Computed values

r2SCAN gives LaTaO$_{4}$ (No. 13) (+0.5% uniaxial strain along [001]) a unit cell dimension a of 5.313 angstrom, a unit-cell parameter b of 5.711 angstrom, a cell length c of 5.507 angstrom, a crystallographic density D$_{x}$ of 7.682 g/cc, a mean distance to the closest neighbouring atom of 2.004 angstrom and a shortest Ta–neighbor distance in the first coordination shell of 1.867 angstrom. PBEsol predicts that ordered Mg$_{0.75}$Zn$_{0.25}$Te$_{0.875}$Se$_{0.125}$ (No. 44) (-0.75% biaxial strain in the (001) plane) has a unit cell dimension a of 8.339 angstrom, a unit-cell parameter b of 11.26 angstrom, a cell length c of 8.473 angstrom, a crystallographic density D$_{x}$ of 5.213 g/cc, a mean distance to the closest neighbouring atom of 2.667 angstrom and a shortest Mg–neighbor distance in the first coordination shell of 2.589 angstrom. PBE predicts that In$_{2}$Ga$_{3}$AlN$_{6}$ (No. 156) (+0.8% biaxial strain in the (11-20) plane) has a unit cell dimension a of 3.334 angstrom, a cell length c of 16.44 angstrom, a crystallographic density D$_{x}$ of 5.806 g/cc, a mean distance to the closest neighbouring atom of 1.988 angstrom, a shortest N–neighbor distance in the first coordination shell of 1.906 angstrom and a longest center-to-vertex distance in the N coordination polyhedron of 2.212 angstrom. LDA gives SnC3Si (R3m) (at 8 GPa) a unit cell dimension a of 3.144 angstrom, a cell length c of 38.77 angstrom, a crystallographic density D$_{x}$ of 5.488 g/cc, a mean distance to the closest neighbouring atom of 1.830 angstrom, a shortest Si–neighbor distance in the first coordination shell of 1.808 angstrom and a longest center-to-vertex distance in the Si coordination polyhedron of 1.922 angstrom. r2SCAN predicts that rhombohedral Bi (No. 166) has a unit cell dimension a of 4.535 angstrom, a cell length c of 12.36 angstrom, a crystallographic density D$_{x}$ of 9.457 g/cc and a mean distance to the closest neighbouring atom of 3.073 angstrom. Experimentally, it has a = 4.55, c = 11.85 Å (R-3m) and a density of 9.8 g/cm³ (native bismuth). r²SCAN+D3(BJ) gives ordered In$_{0.5}$Ga$_{0.5}$Se$_{0.5}$Te$_{0.5}$ (No. 186) a unit cell dimension a of 4.032 angstrom, a cell length c of 17.04 angstrom, a crystallographic density D$_{x}$ of 5.415 g/cc and a mean distance to the closest neighbouring atom of 2.623 angstrom. PBEsol predicts that MnSnNP (No. 156) (+1% uniaxial strain along [1-100]) has a unit cell dimension a of 3.344 angstrom, a cell length c of 6.709 angstrom, a crystallographic density D$_{x}$ of 5.624 g/cc, a mean distance to the closest neighbouring atom of 2.038 angstrom, a shortest P–neighbor distance in the first coordination shell of 2.196 angstrom and a longest center-to-vertex distance in the P coordination polyhedron of 2.198 angstrom. PBEsol predicts that Be2C (Fm-3m) has a unit cell dimension a of 4.313 angstrom, a crystallographic density D$_{x}$ of 2.486 g/cc and a mean distance to the closest neighbouring atom of 1.868 angstrom. Experimentally, it has a = 4.342 Å (fluorite type) and a density of 2.44 g/cm³ (X-ray). PBE predicts that TiHfCN (No. 123) has a unit cell dimension a of 3.182 angstrom, a cell length c of 4.409 angstrom, a crystallographic density D$_{x}$ of 9.385 g/cc and a mean distance to the closest neighbouring atom of 2.205 angstrom. PBE gives Mn$_{2}$AuIn (No. 123) (-2% biaxial strain in the (110) plane) a unit cell dimension a of 3.403 angstrom, a cell length c of 5.802 angstrom, a crystallographic density D$_{x}$ of 10.43 g/cc, a mean distance to the closest neighbouring atom of 2.735 angstrom, a shortest In–neighbor distance in the first coordination shell of 2.833 angstrom and a longest center-to-vertex distance in the In coordination polyhedron of 2.901 angstrom. PBEsol gives GaAl$_{5}$P$_{2}$Sb$_{4}$ (No. 8) (+1.5% uniaxial strain along [010]) a unit cell dimension a of 15.43 angstrom, a unit-cell parameter b of 4.242 angstrom, a cell length c of 9.984 angstrom, a crystallographic density D$_{x}$ of 3.986 g/cc, a mean distance to the closest neighbouring atom of 2.521 angstrom and a shortest Al–neighbor distance in the first coordination shell of 2.447 angstrom. PBE gives CuAlSiSe4 (I-4) (+1.5% biaxial strain in the (001) plane) a unit cell dimension a of 5.603 angstrom, a cell length c of 10.55 angstrom, a crystallographic density D$_{x}$ of 4.354 g/cc, a mean distance to the closest neighbouring atom of 2.364 angstrom, a shortest Se–neighbor distance in the first coordination shell of 2.328 angstrom and a longest center-to-vertex distance in the Se coordination polyhedron of 2.476 angstrom. When unstrained CuAlSiSe4 (tetragonal) is measured, the density is 4.23 g/cm³. PBE predicts that RuIrCo (No. 44) (-1.6% uniaxial strain along [001]) has a unit cell dimension a of 2.678 angstrom, a unit-cell parameter b of 3.722 angstrom, a cell length c of 7.767 angstrom, a crystallographic density D$_{x}$ of 15.11 g/cc, a mean distance to the closest neighbouring atom of 2.577 angstrom and a shortest Co–neighbor distance in the first coordination shell of 2.591 angstrom. PBE gives InGa2AlO6 (Cm) a unit cell dimension a of 12.59 angstrom, a unit-cell parameter b of 3.130 angstrom, a cell length c of 5.985 angstrom, a crystallographic density D$_{x}$ of 5.456 g/cc, a mean distance to the closest neighbouring atom of 1.902 angstrom and a β (conventional cell) of 103.2 degrees. LDA gives TaNb3N4 (P3m1) (at 6 GPa) a unit cell dimension a of 2.923 angstrom, a cell length c of 11.11 angstrom, a crystallographic density D$_{x}$ of 10.42 g/cc, a mean distance to the closest neighbouring atom of 2.170 angstrom, a shortest Nb–neighbor distance in the first coordination shell of 2.161 angstrom and a longest center-to-vertex distance in the Nb coordination polyhedron of 2.233 angstrom. PBEsol gives Ta$_{2}$O$_{5}$ (No. 12) (started as C2/m) a unit cell dimension a of 8.560 angstrom, a unit-cell parameter b of 6.725 angstrom, a cell length c of 5.796 angstrom, a crystallographic density D$_{x}$ of 5.847 g/cc, a mean distance to the closest neighbouring atom of 1.878 angstrom and a β (conventional cell) of 131.2 degrees. When Ta2O5 (rhombic) is measured, the density is 8.2 g/cm³. LDA gives LaCo$_{5}$ (No. 66) (-2.4% uniaxial strain along [010]) a unit cell dimension a of 4.974 angstrom, a unit-cell parameter b of 8.232 angstrom, a cell length c of 7.684 angstrom, a crystallographic density D$_{x}$ of 9.153 g/cc, a mean distance to the closest neighbouring atom of 2.412 angstrom and a shortest La–neighbor distance in the first coordination shell of 2.635 angstrom. In the lab, unstrained LaCo5 (P6/mmm) shows a density of 8.03 g/cm³ (X-ray density). PBEsol gives WSiC$_{2}$ (No. 156) (-0.5% uniaxial strain along [11-20]) a unit cell dimension a of 3.093 angstrom, a cell length c of 11.09 angstrom, a crystallographic density D$_{x}$ of 8.557 g/cc, a mean distance to the closest neighbouring atom of 1.933 angstrom, a shortest C–neighbor distance in the first coordination shell of 1.882 angstrom and a longest center-to-vertex distance in the C coordination polyhedron of 2.093 angstrom. PBEsol gives In$_{4}$AlGaAs$_{2}$Sb$_{4}$ (No. 8) (+0.5% biaxial strain in the (010) plane) a unit cell dimension a of 7.671 angstrom, a unit-cell parameter b of 13.24 angstrom, a cell length c of 7.673 angstrom, a crystallographic density D$_{x}$ of 5.401 g/cc, a mean distance to the closest neighbouring atom of 2.618 angstrom and a shortest Al–neighbor distance in the first coordination shell of 2.551 angstrom. r2SCAN gives ordered Hf$_{0.5}$Zr$_{0.5}$O$_{2}$ (No. 7) a unit cell dimension a of 5.125 angstrom, a unit-cell parameter b of 5.194 angstrom, a cell length c of 5.299 angstrom, a crystallographic density D$_{x}$ of 7.964 g/cc, a mean distance to the closest neighbouring atom of 2.076 angstrom and a β (conventional cell) of 99.41 degrees. r2SCAN predicts that HfSnGe4Si2O16 (Cm) (-1% biaxial strain in the (100) plane) has a unit cell dimension a of 8.974 angstrom, a unit-cell parameter b of 5.761 angstrom, a cell length c of 9.863 angstrom, a crystallographic density D$_{x}$ of 6.532 g/cc, a mean distance to the closest neighbouring atom of 1.851 angstrom and a shortest Ge–neighbor distance in the first coordination shell of 1.872 angstrom. PBE predicts that ordered PbS$_{0.4}$Se$_{0.2}$Te$_{0.4}$ (No. 107) has a unit cell dimension a of 4.437 angstrom, a cell length c of 32.36 angstrom, a crystallographic density D$_{x}$ of 7.476 g/cc and a mean distance to the closest neighbouring atom of 2.949 angstrom. PBEsol gives GeSi$_{2}$N$_{4}$ (No. 6) (at 5 GPa) a unit cell dimension a of 7.716 angstrom, a unit-cell parameter b of 2.959 angstrom, a cell length c of 7.744 angstrom, a crystallographic density D$_{x}$ of 3.997 g/cc, a mean distance to the closest neighbouring atom of 1.749 angstrom and a shortest N–neighbor distance in the first coordination shell of 1.716 angstrom. PBE predicts that In4Al2P3As3 (P3m1) has a unit cell dimension a of 4.172 angstrom, a cell length c of 20.64 angstrom, a crystallographic density D$_{x}$ of 4.436 g/cc and a mean distance to the closest neighbouring atom of 2.523 angstrom.